DFT results

Formula  Case  Functional  Remark  F 1s core ionization energy (relative to the vacuum level of the surface with no adsorbate, calibrated using one experimental peak) [eV]
clean (001)-oriented monoclinic HfO2 surface  F atom (in C4F4; bonded to C; F-C 1.30 Å) of reacted hexafluorobutadiene (split into C4F4 (on Hf and O) and 2 × F (on Hf)), coverage 0.95 per nm²  PBEsol ΔSCF on r2SCAN+rVV10 geometries  its lab check passed, but had no case like this; the surface is metastable, as it has a lower form; other products may be lower  693.94
GaN(0001) with NH2 (θ = 3/4) and NH3 (θ = 1/4) coadsorbed on separate top-layer Ga atoms  F atom (in C5HF6O2, which has no bond to the surface; bonded to C; one of 6 alike) of reacted hexafluoroacetylacetone (enol) (split into C5HF6O2 (with no bond to the surface) and H (on N)), coverage 0.95 per nm²  HSE06 ΔSCF on r2SCAN+rVV10 geometries  its lab check passed, but had no case like this; the slab has an unscreened polarization field; the slab's own field lowers the top's lines by roughly 0.2 eV against the substrate's; other products may be lower  692.13
fluorinated wurtzite ZnO(0001), with 5.6 bridging F per nm²  surface F atom (bonded to H and Zn; 0.7 Å above the adsorbate-free surface's top heavy atom; one of 2 alike) beside reacted acetic acid (split into C2H3O2 (on Zn) and H (on F)), coverage 0.92 per nm²  PBEsol ΔSCF on r2SCAN+rVV10 geometries  its lab check passed, but had no case like this; the slab has an unscreened polarization field; the slab's own field lowers the top's lines by roughly 0.2 eV against the substrate's; other products may be lower  690.68